DFT results

[r2SCAN meta-GGA] MgAu6Zn2 in P-3m1: interband part of Im ε(ω) at a photon energy of 0.5 eV = 114, interband part of Im ε(ω) at a photon energy of 0.75 eV = 49, interband part of Im ε(ω) at a photon energy of 1 eV = 21, interband part of Im ε(ω) at a photon energy of 1.25 eV = 13, interband part of Im ε(ω) at a photon energy of 1.5 eV = 9.8, interband part of Im ε(ω) at a photon energy of 2 eV = 5.7
[r2SCAN meta-GGA] Mg8Ga2Si in C2/m: interband part of Im ε(ω) at a photon energy of 0.5 eV = 42, interband part of Im ε(ω) at a photon energy of 0.75 eV = 23, interband part of Im ε(ω) at a photon energy of 1 eV = 30, interband part of Im ε(ω) at a photon energy of 1.25 eV = 37, interband part of Im ε(ω) at a photon energy of 1.5 eV = 43, interband part of Im ε(ω) at a photon energy of 2 eV = 37
[r2SCAN meta-GGA] RhZn5 in Cmmm: interband part of Im ε(ω) at a photon energy of 0.5 eV = 38, interband part of Im ε(ω) at a photon energy of 0.75 eV = 51, interband part of Im ε(ω) at a photon energy of 1 eV = 33, interband part of Im ε(ω) at a photon energy of 1.25 eV = 19, interband part of Im ε(ω) at a photon energy of 1.5 eV = 14, interband part of Im ε(ω) at a photon energy of 2 eV = 14
[r2SCAN meta-GGA] TiTa2AlC2 in P63/mmc: interband part of Im ε(ω) at a photon energy of 3 eV = 18, interband part of Im ε(ω) at a photon energy of 5 eV = 10